First-principles data

HSE06 gives C on N's site next to Ca on Al's site in wurtzite AlN (space group P63mc) (charge +1, spin 1/2, about Cs symmetry, nucleus: N with 3 Al at 1.90 to 1.94 Å and 1 Ca at 2.23 Å, with the most spin) (remark: this charge is never the stable one) a net p spin on the atom (in its PAW sphere) of 0.486 electrons. r2SCAN+rVV10 predicts that RuCp2 adsorbed on bare α-Al2O3(1-102) (molecular adsorption, coverage 0.82 nm⁻²) has a net Bader charge on the adsorbate of -0.02 e and a vacuum level shift on adsorption of -0.26 eV. HSE06 + transition-state theory with a kT/h prefactor gives a regular Hf-O bond near the interface of HfO2 on Si(001) (1.7 Å into the amorphous HfO2 from interface 1, the upper (001) face of Si against HfO2, total charge 0, reaction: among the atoms of Hf-O + HF, a step that breaks Si-O, O-Hf, O-H and Hf-F and forms Si-F, O-H and O-Hf) (remark: one path at one site in one model; a more direct path may be much lower; not checked against measurements) a log10 of the zero-point-corrected forward rate per second (at 125 °C) of -17.7, a log10 of the zero-point-corrected forward rate per second (at 400 °C) of -5.0, a log10 of the zero-point-corrected reverse rate per second (at 125 °C) of 0.7 and a log10 of the zero-point-corrected reverse rate per second (at 400 °C) of 5.9. r2SCAN predicts that the tin–niobium complex (Sn_Hf–Nb_Hf) in m-HfO2 (defect charge of +1) has a Bader charge of O (mean over 2 atoms 3.1 Å from the defect's centre) of -1.30 e, a Bader charge of Hf (one atom 3.2 Å from the defect's centre) of 2.66 e, a Bader charge of O (one atom 3.3 Å from the defect's centre) of -1.29 e, a Bader charge of O (one atom 3.7 Å from the defect's centre) of -1.31 e, a Bader charge of O (one atom 3.8 Å from the defect's centre) of -1.34 e and a Bader charge of Hf (one atom 4.4 Å from the defect's centre) of 2.65 e. r2SCAN predicts that the Al_Ru-B_i pair in Ru (space group P6_3/mmc) (96-site cell, d_pair = 4.51 Å, 1 host neighbor in common, CN(B–Ru) = 6) has a change in the relaxation volume on pairing of -0.3 Å³, a largest displacement of a host atom of 0.14 Å, a Bader charge of Al of 2.02 e, a shortest Al-Ru distance of 2.58 Å, a displacement of Al off the lattice site of 0.07 Å and a Bader charge of B of -0.02 e. r2SCAN gives an interstitial boron atom at the commensurate interface between tetragonal MoSi2(110) and the N-terminated (0001) surface of WC-type TaN (1 solute per 0.71 nm², 4:9 surface unit cell match, twist angle 0.1°, TaN strain 2.8% and 2.5%) (remark: not checked against measurements; an idealized interface, with no sites tried inside the TaN; the host has moments that may be an artifact; the fracture surfaces are metastable) a free-surface segregation energy from an interstitial site in bulk MoSi2 (negative if bound) (solute on the MoSi2 fracture surface) of -2.20 eV. r2SCAN gives a Zn atom (with a share of the trapped electrons; neighbours O at 1.96, 2.01 and 2.10 Å; nearest metal In at 2.75 Å; 1.94 Å from the defect) at an O vacancy with one H 4.3 Å away (charge -1; as H on metal; the missing O was bonded to 2 In and 2 Zn; the metals nearest to the vacant site are In at 1.7 Å, Zn at 1.9 Å, Zn at 2.0 Å, Zn at 2.6 Å and Zn at 3.3 Å) in In-Ga-Zn oxide (amorphous, 1:1:2 metal atomic ratio) (remark: not checked against measurements; a learned potential made the glass; it may ionize in a larger cell; metals trap two of the electrons, and in HSE06 such forms are almost never as stable as charge +1; includes a lasting rearrangement of the glass; without the cell's charged background, about 0.2 eV higher per unit of positive charge; with the core hole its sign may differ) an initial-state Zn 1s binding-energy shift (relative to its element's mean in the defect-free film) of 0.66 eV and an initial-state Zn 1s binding-energy shift (relative to the same atom without the defect) of 0.50 eV. HSE06 predicts that the germanium–aluminum complex (Ge_Zr–Al_Zr) in monoclinic ZrO2 (charge 0, spin 1/2, about C1 symmetry, nucleus: Al with 6 O at 1.88 to 2.01 Å, part of the defect, 1.93 Å from the atom with the most spin) (remark: a lower, rearranged state exists; the isotropic part lacks core polarization) has an isotropic ²⁷Al hyperfine coupling a of -21.6 MHz and an axial ²⁷Al hyperfine coupling b (A∥ = a + 2b) of 1.13 MHz. DD-PBE0 on HSE06 geometries gives the hydrogen–aluminum complex (H_i–Al_Si) in zircon-type HfSiO4 (charge -1, spin 1/2, about C1 symmetry, nucleus: O with 1 Si at 1.64 Å and 2 Hf at 2.10 to 2.32 Å, 1.92 Å from the atom with the most spin) (remark: this charge is never the stable one) an isotropic ¹⁷O hyperfine coupling a of -57.9 MHz, an axial ¹⁷O hyperfine coupling b (A∥ = a + 2b) of -20.7 MHz, a quadrupole coupling eQVzz/h of ¹⁷O of -2.76 MHz and a net spin on the atom (in its Voronoi cell) of 0.115 electrons. r2SCAN+rVV10 predicts that a single adsorbed tantalum atom on (100)-oriented copper strained 3% in biaxial tension (remark: this method missed its lab check on metal adatoms; the adatom is metastable, as it's lower once it enters or rearranges the surface; functionals disagree on its spin) has an adsorption energy from the free atom (negative if bound) of -4.697 eV. PBEsol + non-self-consistent spin-orbit coupling on rescaled r2SCAN geometries predicts that a free-standing 1.66 nm thick (101) film of IrSi (space group Pnma) (24 atomic layers, both faces Ir-terminated and cut 0.21 Å above the next Si layer, 300 K, current along [10-1]) (remark: not checked against measurements; functionals differ widely on its moments) has a ballistic conductance per width (Fermi level shifted by -0.2 eV) of 6.36 G₀/nm, a ballistic conductance per width (Fermi level shifted by -0.1 eV) of 5.63 G₀/nm, a ballistic conductance per width (Fermi level shifted by +0.1 eV) of 5.41 G₀/nm and a ballistic conductance per width (Fermi level shifted by +0.2 eV) of 5.30 G₀/nm. LC-ωPBE-D3(BJ)/SMD//B3LYP-D4 predicts that the aqueous cleavage of the Ga-O bond of Ga(OH)2(H2O)-OIn(OH)2(H2O) (a cluster model of an oxide of In, Ga, Zn or Sn, such as IGZO or ITO) by H3PO4 (3 further explicit waters, etchant at 1 mol/L, a path on which the metal first binds the new group) (remark: this method missed its lab check; includes the metal's uptake of water; the metal may hold too few waters; forms with a further bridge, which can be much lower, were left out) has a Gibbs energy of the reactant complex relative to the separated reactants (25 °C) of -76.6 kJ/mol, a Gibbs energy of the first transition state relative to the separated reactants (Ga-O forms and H transfer, 25 °C) of -63.7 kJ/mol, a Gibbs energy of the intermediate relative to the separated reactants (with the bond whole and a new group other than water on the metal, 25 °C) of -90.6 kJ/mol, a Gibbs energy of the second transition state relative to the separated reactants (Ga-O breaks, 25 °C) of -44.5 kJ/mol and a Gibbs energy of the product complex relative to the separated reactants (25 °C) of -77.8 kJ/mol. r2SCAN predicts that Al0.67Sc0.33N (wurtzite), Mg content 2.08% and Si content 2.08% of cation sites (zero stress, one Al30Sc16SiMgN48 special quasirandom structure (SQS), single-domain) (remark: not checked against measurements) has an elastic constant C11 of 309 GPa, an elastic constant C12 of 145 GPa, an elastic constant C13 of 130 GPa, an elastic constant C33 of 212 GPa and an elastic constant C44 of 101 GPa. B3LYP-D4/C-PCM with no outer waters gives [FeI(H2O)5]⁺(aq) (OC-6 geometry, quintet) a bond length from Fe to I of 2.817 Å, a shortest bond length from Fe to water of 2.150 Å and a longest bond length from Fe to water of 2.186 Å. rev-vdW-DF2 predicts that the band of the rock of NH2 bonded to Si (mixed with the bend of NH bonded to two Si; the lower in wavenumber of 2 such; one mode per cell) at the reacting site before the step N-MoF5* + NH3 → N-MoF4(NH2)* + HF (earlier: MoF6 binds at N-H and loses F as HF; one surface proton had also moved) on β-Si3N4(0001) surface terminated with 6.0 NH2 and 6.0 NH per nm² (cell covering 1.5 square nanometres) (remark: not checked against measurements) has an infrared intensity (per cell, field normal to the surface) of 0.3 km/mol. r2SCAN gives a Ga atom (bonded to 4 O; to 5 O without the defect; 2.02 Å from the defect) at an O vacancy (charge 0; the missing O was bonded to 3 Ga; nearest metals Ga at 1.4 Å, Ga at 1.6 Å, Ga at 2.0 Å, Ga at 2.8 Å and Zn at 3.1 Å) in amorphous Ga-Zn oxide (Ga:Zn = 5:1) (remark: not checked against measurements; a learned potential made the glass; with the core hole its sign may differ) an initial-state Ga 1s binding-energy shift (relative to its element's mean in the defect-free film) of 0.64 eV and an initial-state Ga 1s binding-energy shift (relative to the same atom without the defect) of 0.48 eV. r2SCAN ΔSCF on HSE06 geometries gives an O atom (bonded to 1 H at 0.96 Å and 2 Hf at 2.15 to 2.25 Å; bonded to the added H; 1.0 Å into the amorphous HfO2 from the interface) at an O vacancy with added NH (charge +6; 0.7 Å into the amorphous In3GaZn2O8 from the interface) in a stack of amorphous HfO2 on amorphous In3GaZn2O8 (remark: atoms' shifts narrowly missed their lab check; one small model of the interface; includes a wider rearrangement of the stack; atoms move off their sites; the passivant doesn't stay bonded at the defect; a lower structure may be missing) a core-level O 1s binding-energy shift (relative to the same atom without the defect) of 3.01 eV. HSE06 on r2SCAN geometries predicts that a Ga atom (bonded to 4 O; 3.27 Å from the defect) at an O vacancy holding one H (charge +1; as H on metal; the missing O was bonded to 1 Ga and 3 Zn; nearest metals Zn at 1.6 Å, Ga at 2.3 Å, Zn at 2.5 Å, Ga at 3.0 Å and Zn at 3.2 Å) in In-Ga-Zn oxide (amorphous, 1:3:6 metal atomic ratio) (remark: such values missed their lab check; a learned potential made the glass) has a quadrupole coupling C_Q of ⁷¹Ga of 10.7 MHz. ωB97M-V/C-PCM//B3LYP-D4 gives the aqueous cleavage of the Ge-Si bond of Ge(OH)-Si at a corner of a ten-atom cage cut from silicon and capped with H, as on a (111) face, with Si elsewhere (a cluster model of SiGe) by HF (3 further explicit waters, etchant at 1 mol/L, a second alternative to the lowest path found, direct path with no adduct) (remark: this method missed its lab check; rough, as a constrained structure stands in for a saddle; ωB97M-V's barriers for Ge and SiGe are far above those from measured etch rates) a Gibbs energy barrier at 25 °C (largest rise from the reactants or any minimum reached first) of 165.1 kJ/mol. rev-vdW-DF2 gives the reaction Ti(N(CH3)2)Cl* → Ti(N(CH3)2)* + Cl* on Si/Ti-terminated C54-TiSi2(131) (axes a < b < c) (remark: the saddle has no imaginary mode on a rigid slab) a Ti-Cl distance in the transition state (breaking bond) of 3.05 Å, a net Bader charge on the adsorbate in the transition state of -0.15 e and a zero-point correction to the forward barrier of -0.02 eV. r2SCAN gives Ca migration by the vacancy mechanism in MoSi2 (space group I4/mmm) (on Si's site, paired with a vacancy of Si) (remark: not checked against measurements; may not be converged with the cell's size) a solute-vacancy binding energy (positive if they attract) of 1.08 eV. RPBE//r2SCAN+rVV10 gives the reaction F* + SiMe3* → SiMe3F (ligand's removal by a reducing agent's fragment; following SiMe3F → SiMe3* + F*; the grafted Si is bonded to three Co of the surface) on adsorbate-free Co(0001) (cell cross-section 0.84 nm² parallel to the surface) (remark: not checked against measurements; a lower path may exist; its electronic state is in doubt) a reverse barrier (from the adsorbed products) of 1.78 eV. ωB97M-V//ωB97X-D3(BJ) predicts that gaseous LaH(iPr) (name: hydrido(isopropyl)lanthanum) (remark: not checked against measurements) has an adiabatic electron affinity (the anion is rearranged) of 0.56 eV. ωB97M-V/SMD//B3LYP-D4 predicts that the aqueous cleavage of the Ti-N bond of Ti(OOH)(OH)2-NHTi(OH)3 (a cluster model of titanium nitride in peroxide) by F⁻ (3 additional explicit water molecules, 1 M etchant, pathway in which the metal first binds the incoming group) (remark: this method missed its lab check; the metal has fewer neighbors than in many solids, so may react far more easily than its film; the metal may hold too few waters; ωB97M-V's barriers on metals are below measured ones; forms with a further bridge, which can be much lower, were left out) has a gas-phase electronic part of the Gibbs energy barrier at 25 °C of 0.4 kJ/mol, a continuum solvation part of the Gibbs energy barrier at 25 °C of 36.0 kJ/mol, a zero-point part of the Gibbs energy barrier at 25 °C of -13.3 kJ/mol, a thermal enthalpy part of the Gibbs energy barrier at 25 °C of 0.6 kJ/mol and an entropic (-TΔS) part of the Gibbs energy barrier at 25 °C of -2.7 kJ/mol.